DFT results

With r²SCAN, we obtain for a (110) film of Co3Pt2Al (about 8 Å thick ({110} on the underlying tetragonal axes), with Mn for the outermost Al) a spin polarization around the Fermi energy of -28.39 % and a maximum site-projected spin moment of 3.773 μB.
Calculations on the (11-20) surface of BaSrPtGe (space group R3m) (4.4 Å film) with LDA (remark: doubtful) yield a density of electronic states g(E) within roughly 0.2 eV on either side of the Fermi level of 1.074 states/eV per atom.
With BEEF-vdW, we obtain for a (100) slab of praseodymium cobalt germanide (PrCoGe) (space group P4/nmm) (4.1 Å thin film) a magnetic moment of 0.69 μB per atom.
With MACE-MPA-0 (machine-learned potential), we obtain for the (001) surface of Ca2ScO3 (space group Immm) (4.9 Å film) a surface energy per unit area of 0.77 J/m^2.